{"formula": "(101) surface of α-cristobalite SiO2 with 4.9 Q³ silanols/nm²", "case": "band of the symmetric N-C stretch of CH3 bonded to N (3 modes per cell) at the reacting site after the step Zr-O-H* + Hf(NMe2)4 → Zr-O-Hf(NMe2)3* + HNMe2 (earlier: ZrCl4 binds at O-H and loses Cl as HCl, then H2O replaces the grafted group's Cl with OH, releasing HCl (three times)), 1.6 nm² cell", "xc": "rev-vdW-DF2", "remark": "such values missed their lab check in r2SCAN+rVV10; the product may have lower forms", "mean harmonic wavenumber weighted by IR intensity [cm⁻¹]": 954}